rev-vdW-DF2 on r2SCAN+rVV10 geometries run on Ti adatom on freestanding pristine 1H-WSe2 monolayer, biaxially stretched by 2% (remark: not checked against measurements; assumes that the spin changes freely; at its deepest site the atom has taken the place of one W, which it pushed off) finished: activation energy for penetration of the sheet from its lowest-energy site = 1.52 eV
rev-vdW-DF2 on r2SCAN+rVV10 geometries run on single Re atom on freestanding pristine monolayer 1T-ZrS2 (remark: not checked against measurements) finished: activation energy for penetration of the sheet from its lowest-energy site = 1.62 eV
HSE06+rVV10 on r2SCAN+rVV10 geometries run on single Mo atom on free-standing monolayer 1H-WS2 with a V_WS6 vacancy complex (one W and its six S neighbours missing) (remark: not checked against measurements; the empty opening is metastable; assumes that the spin changes freely; leaving the opening costs more) finished: activation energy for penetration of the sheet from its lowest-energy site = 0.63 eV
rev-vdW-DF2 on r2SCAN+rVV10 geometries run on Zr adatom on free-standing 1L 1H-MoSe2 with one V_Mo point defect (remark: not checked against measurements; leaving the opening costs more) finished: activation energy for penetration of the sheet from its lowest-energy site = 6.24 eV
RPBE on r2SCAN+rVV10 geometries run on one scandium atom on an unsupported 1H-MoTe2 monolayer with a pair of tellurium vacancies stacked directly above one another in the two faces (remark: not checked against measurements; leaving the opening costs more; at its deepest site the atom has taken the place of one Mo, which it pushed off) finished: activation energy for penetration of the sheet from its lowest-energy site = 0.89 eV